DFT results

| Formula | Symmetry | Case | Method | Remark | Result |
|---|---|---|---|---|---|
| BH2N(C(CH3)(NCH(CH3)2))(CH(CH3)2)/Cu(111) | - | - | rev-vdW-DF2 | this method missed its lab check | energy of adsorption (negative = exothermic) -1.06 eV; energy of formation from BH3(g), NH3(g), CH4(g) and H2(g) 4.15 eV |
| isolated neutral Co–As diatomic system | - | most stable electronic state found, E = 0 for the dissociated atoms | scalar-relativistic Hartree-Fock | not checked against measurements | interatomic potential energy U(r) at r = 2 Å 1.758 eV |
| AlH2(hfac) adsorbed on Al-terminated θ-CuAl2(001) | - | hfac: hexafluoroacetylacetonate | rev-vdW-DF2 | - | ΔE_ZPE,ads -0.02 eV; adsorbate net charge from Bader charge analysis -1.94 e; ΔWF on adsorption, 1.83 nm² per adsorbate 0.21 eV; highest adsorbate normal-mode frequency (harmonic approximation) 3102 cm-1 |
| copper incorporated on the silicon sublattice at the [1-10]-axis (112) symmetric tilt grain boundary of C11b-phase MoSi2 | - | solute coverage 4.89 atoms/nm² | r2SCAN | - | minimum Cu-Si distance 2.17 angstrom; minimum Cu-Mo distance 2.52 angstrom; q_Bader(Cu solute) -0.36 e; Δδn (normal expansion, relative to clean GB) -0.03 angstrom |
| a-InGaZnO4 (low density, 4.75 g/cc) | - | O atom (bonded to 3 In and 1 Zn; 2.72 Å from the defect) at an O vacancy (charge 0; the missing O was bonded to 1 In, 2 Ga and 1 Zn; nearest metals Ga at 1.6 Å, In at 2.1 Å, Ga at 2.2 Å, Zn at 2.5 Å and Ga at 2.9 Å) | r2SCAN | not checked against measurements; a learned potential made the glass; with the core hole its sign may differ | O 1s binding energy shift without final-state effects, relative to the O average in the defect-free film 0.14 eV; O 1s binding energy shift in the initial-state approximation, relative to the same atom without the defect 0.04 eV |
| surface reaction Al(CH3)2Cl* + TiBr4* → Al(CH3)2BrCl* + TiBr3* on the Al-terminated γ-TiAl(110) surface | - | - | rev-vdW-DF2 | this method puts whole depositions too far uphill | reaction energy at infinite separation of the adsorbed species 0.37 eV |
| bare Ru(0001) surface | - | HfI4 adsorbed on a full inhibitor layer of pyridine (bound by pyridine → pyridine*; 2.5 per nm²), less one molecule per cell,, 1.57 nm² of surface per supercell | r2SCAN+rVV10 | the inhibitors move aside, over an unknown barrier | nearest-neighbour distance from the molecule's Hf to surface Ru 2.48 angstrom; z(Hf, precursor) − z(top heavy atom, undisturbed layer) -0.1 angstrom; total Bader charge of the adsorbed molecule -0.16 e |
| diffusion of the Si self-interstitial along the coincidence interface of Si-terminated CoSi2(111) with Ta-terminated WC-type TaN(0001) | - | 7:12 coincidence cell, rotation angle 10.9°, TaN strained by -2.2% and -2.2% | RPBE | the same calculation in r2SCAN missed its lab check; an idealized interface; may depend on the cell's width; the defect's lowest form includes an antisite, and might come apart | ΔE_seg (reference: same defect in bulk CoSi2, negative = segregation favored) -0.94 eV |
| α-quartz SiO2 | P3_221 | Cr-for-Si substitution, charge 0, spin 1, about C2 symmetry, nucleus: O with 2 Si at 1.61 Å, 3.53 Å from the atom with the most spin, mean of 2 alike | PBEsol on HSE06 geometries | - | ¹⁷O A_iso -1.00 MHz; oxygen-17 anisotropic hyperfine constant b, defined by A∥ = a + 2b -0.28 MHz; nuclear quadrupole coupling constant of ¹⁷O -5.14 MHz; net spin within the atom's Voronoi cell 0.002 electrons |
| amorphous indium gallium zinc oxide with an atomic ratio of In:Ga:Zn = 4:1:1 | - | O atom (bonded to 3 In and 1 Zn; 2.80 Å from the defect) at an O vacancy (charge +2; the missing O was bonded to 3 In and 1 Zn; nearest metals In at 2.3 Å, In at 2.4 Å, In at 2.4 Å, Zn at 2.7 Å and Ga at 3.6 Å) | r2SCAN | such values missed their lab check; a learned potential made the glass; includes a lasting rearrangement of the glass | ¹⁷O quadrupolar coupling constant C_Q -3.86 MHz; EFG tensor asymmetry 0.36 |
| reaction BeS⁺(g) → Be⁺(g) + S(g) | - | - | ωB97M-V//ωB97X-D3(BJ) | not checked against measurements | reaction energy for dissociation at 0 K 3.34 eV |
| RhSi | P2_1/c | structure optimized with r2SCAN, axes chosen so that c > b > a | PBEsol + Boltzmann transport with a constant mean free path | the same calculation in r2SCAN missed its lab check | apparent carrier concentration from the magnitude of the mean Hall coefficient at 295 K 0.772 ×10²² cm⁻³; μH/λ at 295 K (mean free path λ in nm) 0.873 cm²/Vs |